## amorphous phase of In-Ga-Zn-O with 3:2:1 cation stoichiometry, O atom (bonded to 2 In and 1 Ga; 2.91 Å from the defect) at interstitial H (charge -1; as H on metal; nearest metals Ga at 1.6 Å, In at 2.3 Å, Zn at 2.7 Å, In at 2.8 Å and In at 3.3 Å)
LAK on r²SCAN geometries results
remark: such values missed their lab check; a learned potential made the glass; usually not the lowest form at this charge; the sign means little, as η is near 1
quadrupole coupling C_Q of ¹⁷O: 4.47 MHz

## amorphous In-Ga mixed oxide with a molar In-to-Ga ratio of 1:5, O atom (bonded to 2 In and 2 Ga; 2.83 Å from the defect) at an O vacancy (charge 0; the missing O was bonded to 1 In and 2 Ga; nearest metals In at 1.4 Å, Ga at 1.5 Å, Ga at 2.5 Å, In at 3.4 Å and Ga at 3.6 Å)
HSE06 on r²SCAN geometries results
remark: such values missed their lab check; a learned potential made the glass
quadrupole coupling C_Q of ¹⁷O: 2.48 MHz